Simulation summary

1. KAgInCl6 (space group C2): DFT (PBEsol) Debye temperature (elastic) 153.7 K
2. BeZn4S5 (space group I-4m2): DFT (PBEsol) Debye temperature (elastic) 396.1 K
3. ordered Ge1.5Sn1.5Pb (space group C2): SevenNet-l3i5 (machine-learned potential) Debye temperature (elastic) 116.3 K
4. NbMoCo5Pt (space group P1): PET-OMat-S (machine-learned potential) Debye temperature (elastic) 461.8 K
5. Rb2SrSn2S4 (space group C2/m): PET-OMAD-S (machine-learned potential) Debye temperature (elastic) 177.3 K
6. Pt3Ir2Co (space group Cmmm): MACE-MPA-0 (machine-learned potential) Debye temperature (elastic) 340.6 K
7. La2Ni2Zn (space group C2/m): DFT (r2SCAN) Debye temperature (elastic) 200.4 K
8. Ir2ZnGa (space group P4/mmm): DFT (PBEsol) Debye temperature (elastic) 361.8 K